According to DD-RSH-CAM, carbon in an interstitial position in ordered Mg0.25Zn0.75Se [P-43m] (alloy with an ordered atomic arrangement) (remark: the guest may have taken a host atom's site) has a distance from the C atom to its nearest neighbour, Se (charge +4) of 1.85 Å and a distance from the C atom to its nearest neighbour, Se (charge +3) of 1.89 Å.